Calculated properties

r2SCAN run on Ti₈Ga₄N (0001) in P6₃/mmc finished: surface formation energy = 1.9 J m-2
r2SCAN+rVV10 run on interface between Ru (0001) and corundum-structured In₂O₃ (0001) finished: separation between the metal and substrate slabs = 2.31 Å
dielectric-dependent PBE0 run on a-Al₀.₆Si₀.₄O₁.₇ deposited on GaN (remark: a learned potential made the glass) finished: calculated insulator bandgap Eg = 8.14 eV
r2SCAN+rVV10 run on film of cubic HfN (100) on cubic HfC (100) finished: W_sep = 4.56 J m-2, shortest film–substrate distance = 2.22 Å, ΔΦ (HfN relative to HfC) = -1.90 eV
r2SCAN+rVV10 with HSE06 band edges run on P63/mmc Ta2AlC(0001) on F-43m BAs(110) (remark: this method failed a lab check: a barrier's change between two metals on one substrate) finished: φBn = 1.12 eV, φBp = 0.632 eV
r2SCAN+rVV10 with HSE06 band edges run on cubic ZnSe (110)/orthorhombic ScAlN₂ (110) [wurtzite (10-10)] finished: Ev(ZnSe) - Ev(ScAlN₂) = 0.907 eV, Ec(ZnSe) - Ec(ScAlN₂) = -0.962 eV
r2SCAN with HSE06 band edges run on Al/Si (111) Schottky contact finished: φBn = 0.519 eV, φBp = 0.600 eV [expt.: Al on Si: Schottky barrier for electrons 0.72 eV (typical value, n-type), Schottky barrier for holes 0.58 eV (p-type, etched surface)]
r2SCAN run on CsBaZn[B(OH)₄]F₄ in I4̄ finished: heat of formation = -2.3 eV atom⁻¹
r2SCAN run on Sb/CdSe (101̄0) Schottky contact finished: interfacial energy = 0.239 J m-2
r2SCAN+rVV10 run on film of rock-salt MgO (100) on tetragonal FeGa₃ (101), coincidence cell 2 finished: W_sep = 0.726 J m-2, shortest film–substrate distance = 2.02 Å, interfacial dipole = -1.65 eV
r2SCAN+rVV10 run on film of fcc Pt (100) on cubic CsCl (110) finished: shortest film–substrate distance = 2.51 Å, interfacial dipole = 2.97 eV
r2SCAN+rVV10 run on Sc₅Co₂Bi in P4/mmm finished: heat of formation = -0.4 eV atom⁻¹
r2SCAN+rVV10 run on Pm-3m KMgF3(100) on P63mc BeO(10-10) finished: W_sep = 1.01 J m-2, shortest film–substrate distance = 1.60 Å, interfacial dipole = -1.68 eV
HSE06 + SOC run on In₀.₅₆₂₅Al₀.₃₁₂₅Ga₀.₁₂₅As/GaAsSb (93.75% Sb) heterojunction grown on InP(001) finished: Ec(GaAs₀.₀₆₂₅Sb₀.₉₃₇₅) - Ec(In₀.₅₆₂₅Al₀.₃₁₂₅Ga₀.₁₂₅As) = 0.567 eV, Ev(In₀.₅₆₂₅Al₀.₃₁₂₅Ga₀.₁₂₅As) - Ev(GaAs₀.₀₆₂₅Sb₀.₉₃₇₅) = -0.948 eV, calculated band gap Eg of In₀.₅₆₂₅Al₀.₃₁₂₅Ga₀.₁₂₅As = 1.07 eV, calculated band gap Eg of GaAs₀.₀₆₂₅Sb₀.₉₃₇₅ = 0.688 eV
r2SCAN+rVV10 run on Pbcn W2C(111) on Pbcn Mo2C(111) finished: W_sep = 6.90 J m-2, shortest film–substrate distance = 2.08 Å, ΔΦ (W₂C relative to Mo₂C) = 0.308 eV
r2SCAN+rVV10 with HSE06 band edges run on c-BN (110) covered by cubic RuAl (110) (remark: this method failed a lab check: a barrier's change between two metals on one substrate) finished: φBn = 3.32 eV, φBp = 2.48 eV
r2SCAN run on α-gallium sesquioxide, partner: Ag(111), face: (1 0 1) finished: work of adhesion Wad on Ag(111) (r2SCAN) = 0.56 J m-2, wetting ratio Wad/2γ with Ag(111) (r²SCAN) = 0.31, r2SCAN interface energy with Ag(111) = 1.97 J m-2
dielectric-dependent PBE0 run on a-Si₀.₆Y₀.₄O₁.₅₄N₀.₁₇ deposited on 4H-SiC (remark: a learned potential made the glass) finished: calculated insulator bandgap Eg = 6.84 eV
r2SCAN+rVV10 run on film of cubic TiN (100) on tetragonal LiOH (001) (remark: this method failed a lab check: work of separation) finished: W_sep = 0.567 J m-2
HSE06 + SOC run on InGaAs (75% In)/AlAs heterojunction grown on In₀.₃Ga₀.₇As(110) finished: Ec(AlAs) - Ec(In₀.₇₅Ga₀.₂₅As) = 0.721 eV, Ev(In₀.₇₅Ga₀.₂₅As) - Ev(AlAs) = 0.685 eV, calculated band gap Eg of In₀.₇₅Ga₀.₂₅As = 0.495 eV, calculated band gap Eg of AlAs = 1.90 eV
r2SCAN+rVV10 with HSE06 band edges run on interface between Ir (001) and rutile-structured GeO₂ (110) finished: φBn = 1.07 eV
r2SCAN+rVV10 run on tellurium(VI) oxide (TeO₃) in P321 finished: bulk elastic modulus = 146 GPa
r2SCAN+rVV10 with HSE06 band edges run on orthorhombic SrHfO₃ (001)/tetragonal AlInP₂ (100) [zincblende (110)] finished: Ev(SrHfO₃) - Ev(AlInP₂) = -3.14 eV, Ec(SrHfO₃) - Ec(AlInP₂) = 0.417 eV
r2SCAN+rVV10 with HSE06 band edges run on trigonal CaO₂H₂ (0001)/monoclinic V₂O₅ (001) finished: Ev(CaO₂H₂) - Ev(V₂O₅) = 1.65 eV, Ec(CaO₂H₂) - Ec(V₂O₅) = 4.96 eV